First-principles data

When Rh on Si's site in zinc-blende GeSi in F-43m is calculated with r2SCAN, the Rh–Ge nearest-neighbour bond length for charge -1 is 2.32 Å and the off-center distance of the Rh dopant, charge state -1 is 0.28 Å.